First-principles data

crystal & space group & system & functional & remark & result \\
\hline
ordered ZnS$_{0.5}$Se$_{0.5}$ & Cm, monoclinic & Cm atomic arrangement with 61% mixed pairs & PET-OMat-S (machine-learned potential) & - & energy per atom referenced to the Cm-ordered phase with 44% unlike pairs -3.035 meV atom⁻¹ \\
As1 Bi1 Tl2 & I$\bar{4}$2d, tetragonal & ε$_{biax}$ = -1.2% in the (110) plane & DFT (r2SCAN) & - & calculated energy band gap 0.0 eV \\
Ga2 Hf6 Rh1 & P$\bar{6}$2m, hexagonal & - & DFT (r2SCAN) & - & mean atomic volume 20 Å³/atom \\
CdSn2Se2Te & Fmmm & - & PET-OMat-S (machine-learned potential) & - & shear modulus (VRH average) 16.80 GPa; Young's modulus E in the Hill approximation 44.74 GPa; highest Γ-point phonon frequency of the simulation cell 114.0 1/cm; Poisson's ratio (Hill) 0.332; speed of sound (longitudinal, polycrystalline) 3.274 km/s; shear sound speed (polycrystalline) 1.643 km/s \\
CO2 & Pbcn & - & r²SCAN+rVV10 & doubtful & a-axis lattice constant 4.730 Å; lattice parameter b 6.174 Å \\
ordered Hf$_{0.5}$Zr$_{0.5}$C & P$\bar{3}$m1, trigonal & - & SOGGA & - & average DOS within approximately ±0.4 eV of the Fermi level 0.172 states/eV per atom; relative energy E$_{rel}$ (reference: P63/mmc ordering) 5.559 meV atom⁻¹ \\
Ba1 O2 Zn1 & P3$_1$21, trigonal & ε_[0001] = -1%, uniaxial & DFT (r2SCAN) & - & average electron effective mass 0.39 m0 \\
Ge2 La1 Pt2 Zr1 & P$\bar{3}$m1, trigonal & - & MACE-MPA-0 (machine-learned potential) & - & shear modulus (VRH average) 42.17 GPa; Young's modulus E in the Hill approximation 111.6 GPa; elastic stiffness coefficient c$_{11}$ 205.5 GPa; elastic stiffness coefficient c$_{12}$ 85.81 GPa; elastic stiffness coefficient c$_{13}$ 77.60 GPa; elastic stiffness coefficient c$_{33}$ 108.1 GPa \\